DFT results

| Formula | Case | Method | Distance from the Sn atom to its nearest neighbour, Mo (charge 0) [Å] | Displacement of the Sn atom from the lattice site (charge 0) [Å] | Distance from the Sn atom to its nearest neighbour, Mo (charge -1) [Å] | Displacement of the Sn atom from the lattice site (charge -1) [Å] |
|---|---|---|---|---|---|---|
| 2H-MoSe2 | point defect Sn_Se | DFT-HSE06 | 2.89 | 0.50 | 2.83 | 0.43 |